DFT results

A neutral Ga-on-Y antisite in YGa3 [Pm-3m] (32-atom cell, Y-rich) was studied in r2SCAN, where its E_f equals 4.3 eV.